Simulation summary

orthorhombic CaMg2CdTe3Se in Fmm2 by hybrid DFT (HSE06) → calculated band gap 1.07 eV
PtPdIn4 in P4/mmm, on the lattice of PtPdSn4 by TM → calculated band gap 0.00 eV
NiTlTe in C2/m by hybrid DFT (HSE06) → calculated band gap 0.00 eV
monoclinic Sn4C5 in C2/m by hybrid DFT (HSE06) → calculated band gap 0.00 eV
Cd2HgZnTe4 in Cm, +4.5% shear strain between [001] and [010] by WC → calculated band gap 0.29 eV
orthorhombic CrSCl in Pmmn, -1% biaxial strain in the (001) plane by hybrid DFT (HSE06) (remark: doubtful) → calculated band gap 1.75 eV
triclinic Ag2AlGaSTe3 in P1 by SOGGA11-X → calculated band gap 3.43 eV
orthorhombic In3Ga5Sb5As3 in Pmm2, +0.5% biaxial strain in the (100) plane by hybrid DFT (HSE06) → calculated band gap 0.24 eV
Sn4SSeTe2 in C2/m by DFT (LDA) → calculated band gap 0.00 eV
In4N2PAs in P3m1 by DFT (r2SCAN) → calculated band gap 0.00 eV
tetragonal Sr2Au10AlGa in P-4m2 by LDA+SOC → calculated band gap 0.00 eV
monoclinic Hf2TiPd4Bi4 in Pm by M06-SX → calculated band gap 0.00 eV